Compound, Space group, Case, Functional, Lattice parameter a [Å], Unit cell dimension c [Å], "⟨dNN⟩ (dopant site, 4-fold coordination) [Å]", Volumetric strain based on volume per atom [%]
In3GaSe3S, P3m1, "Cd replacing In (site 1 of 3), at a (0001) biaxial strain of +3% (ordered structure's axes), site fraction 1/12", PBE+D3(BJ), 4.036, 15.95, 2.677, -0.862